Calculations on the (110) surface of Nb8Au (I4/mmm) (20.5 Å film) with r2SCAN+SOC yield a theoretical E_gap of 0.00 eV.

With HSE06, we obtain for B2 Co1 Ir1 Sr1 (No. 119) a theoretical E_gap of 0.00 eV.

Calculations on the (010) surface of Li2 Ni1 O3 (No. 12) (4.2 Å thick layer) with EV93 yield a theoretical E_gap of 0.00 eV.

Calculations on the (010) surface of C4 Hf1 Nb1 Ti2 (No. 8) (6.3 Å thick layer) with GAM yield a theoretical E_gap of 0.00 eV.

With HSE06, we obtain for the (11-20) surface of Ni2 Sn1 Zr1 (No. 194) (10.6 Å thick layer) a theoretical E_gap of 0.00 eV. Experimentally, bulk Ni2 Sn1 Zr1 (Heusler, Fm-3m) has a band gap of 0 eV (a metal, no gap).

Calculations on a (001) film of Mo1 Ni2 (t ≈ 11 Å, outermost Ni atoms replaced with Si) with LDA yield a theoretical E_gap of 0.00 eV.

Calculations on Ag2 Ga1 Sr2 (No. 15) with r2SCAN yield a theoretical E_gap of 0.00 eV.

With HISS, we obtain for the (100) surface of Al1 Ca2 F8 (No. 12) (4.4 Å thick layer) a theoretical E_gap of 0.00 eV.

With HISS, we obtain for the (11-20) surface of Mg3Ga (P-6m2) (4.8 Å film) a theoretical E_gap of 0.00 eV.

Calculations on the (001) surface of Cu1 Ge2 La1 (No. 63) (8.4 Å thick layer) with MVS yield a theoretical E_gap of 0.00 eV.

With PBEsol, we obtain for the (110) surface of Cr4 V5 (No. 139) (6.1 Å thick layer) a theoretical E_gap of 0.00 eV.

With r2SCAN, we obtain for the (100) surface of Ag8In (I4/mmm) (8.7 Å film) a theoretical E_gap of 0.00 eV.